Simulation summary

[DFT (PBEsol)] titanium iridium oxide (TiIrO4) (space group Cmmm, orthorhombic), +0.5% uniaxial strain along [001]: longest distance from Ir to its first shell of neighbours = 1.979 Å, mean transverse strain = -0.178 %
[r2SCAN meta-GGA] titanium iridium nickel silicide (Ti2IrNiSi2) (space group Pmn2_1, orthorhombic), -1.5% biaxial strain in the (100) plane: longest distance from Ir to its first shell of neighbours = 2.381 Å, strain normal to the (100) plane = 1.495 %
[DFT (PBEsol)] Ru2IrNi intermetallic (space group Pmm2, orthorhombic), +0.5% uniaxial strain along [100]: longest distance from Ir to its first shell of neighbours = 2.705 Å, mean transverse strain = -0.122 %
[DFT (PBEsol)] Ir2Co3Ni intermetallic (space group C2/m, monoclinic), +1.2% uniaxial strain along [001]: longest distance from Ir to its first shell of neighbours = 2.649 Å, mean transverse strain = -0.319 %